First-principles data

[r2SCAN meta-GGA] CsCa2TaO5 (cesium calcium tantalum oxide) (#71): electron effective mass = 0.91 m_0
[DFT (PBEsol)] AlB3SbAs3 (#8) (remark: doubtful: the gap is so narrow that the bands may be inverted): electron effective mass = 0.32 m_0